First-principles data

Crystal & Space group & Method & Calculated maximum bandgap in the neighbourhood of the Fermi energy [eV] & Calculated electronic gap between occupied and empty levels [eV] & measured \\
\hline
AlN & F-43m & hybrid DFT (HSE06) & 4.551 & 4.551 & band gap = 5.34 eV (zincblende) \\